Calculated properties

| Crystal | Space group | System | Method | ¹⁷O isotropic hyperfine coupling constant [MHz] | ¹⁷O anisotropic HFCC A_aniso (A∥ = A_iso + 2A_aniso) [MHz] | ¹⁷O nuclear quadrupole coupling e²Qq/h [MHz] | Electric field gradient asymmetry parameter | Atomic spin population (Voronoi partitioning) [electrons] | s-projected spin magnetization within the atom's PAW sphere [electrons] |
|---|---|---|---|---|---|---|---|---|---|
| monoclinic HfO2 | P21/c | Sc on Hf's site next to a vacancy of O, charge +2, spin 1/2, on the O site with 3 Hf at a mean 2.08 Å, about C1 symmetry, nucleus: O with 3 Hf at 2.04 to 2.19 Å, 2.56 Å from the atom with the most spin | HSE06 | -19.7 | -16.9 | -1.98 | 0.83 | 0.098 | 0.003 |